Calculated properties

When Rh(acac)(cod) adsorbed on Rh(211) precovered with 5.6 CH3 per nm² (1.78 nm² cell, acac: acetylacetonate, cod: 1,5-cyclooctadiene) is calculated with rev-vdW-DF2, the longest C-O bond length in the adsorbate is 1.35 Å, the longest Rh-C bond length in the adsorbate is 2.23 Å and the C–H bond distance in the adsorbate is 1.16 Å.